First-principles data

Crystal	Space group	Case	Functional	Atomic volume [Å³ per atom]
TaCrMg<sub>2</sub>N<sub>4</sub>	P2/m, no. 10	+0.75% uniaxial deformation along [100]	r2SCAN	10.0